beta-tripotassium hexafluoroaluminate in I4/m / SCAN / volume: 14.8 Å³ per atom